First-principles data

| crystal | symmetry | method | result | lab value |
|---|---|---|---|---|
| Y3Ru2Si3 | Cmcm | r2SCAN meta-GGA | ρ 5.96 g/cm³; energy above the convex hull of competing phases -7 meV per atom; cohesive energy of the solid 5.78 eV per atom; density of states at the Fermi level 0.38 per eV per atom | - |
| trigonal Co2Ag15O3 (cobalt silver oxide) | P-3m1, #164 | r2SCAN meta-GGA | ρ 9.78 g/cm³; energy above the convex hull of competing phases 68 meV per atom; cohesive energy of the solid 3.32 eV per atom; density of states at the Fermi level 0.27 per eV per atom | - |
| antifluorite K2ReBr6 | Fm-3m, #225 | r²SCAN+rVV10 | ρ 4.51 g/cm³; energy above the convex hull of competing phases -76 meV per atom; cohesive energy of the solid 3.26 eV per atom | density 4.4 g/cm³ (J1_1 type, X-ray density) |
| LiLaReO5 | C2/c | r2SCAN meta-GGA | ρ 6.59 g/cm³; energy above the convex hull of competing phases 55 meV per atom; cohesive energy of the solid 5.92 eV per atom | - |
| tetragonal MnFeIr4 intermetallic | P4/mmm, #123 | r2SCAN meta-GGA | ρ 17.82 g/cm³; energy above the convex hull of competing phases 49 meV per atom; cohesive energy of the solid 6.25 eV per atom; density of states at the Fermi level 0.76 per eV per atom | - |
| trigonal Mn3CoNi2Sb3 (manganese cobalt nickel antimonide) | P3m1, #156 | r2SCAN meta-GGA | ρ 7.73 g/cm³; energy above the convex hull of competing phases 18 meV per atom; cohesive energy of the solid 3.78 eV per atom; density of states at the Fermi level 0.43 per eV per atom | - |
| hexagonal RbRhPb3 intermetallic | P63/mmc, #194 | r²SCAN+rVV10 | ρ 9.28 g/cm³; energy above the convex hull of competing phases 60 meV per atom; cohesive energy of the solid 3.35 eV per atom; density of states at the Fermi level 0.18 per eV per atom | - |
| tetragonal Ba2HfS4 (barium hafnium sulfide) | I4/mmm, #139 | r2SCAN meta-GGA | ρ 4.99 g/cm³; energy above the convex hull of competing phases -11 meV per atom; cohesive energy of the solid 5.42 eV per atom | - |